## Au (Fm-3m), interstitial Cl, under 1 bar each of HCl and H2, if no compound forms
r2SCAN results
remark: not checked against measurements; the small cell strains the interstitial, raising its energy
log10 of the solubility in Cl atoms per host atom (100 °C): -58.3
log10 of the solubility in Cl atoms per host atom (400 °C): -34.4
log10 of the solubility in Cl atoms per host atom (800 °C): -23.2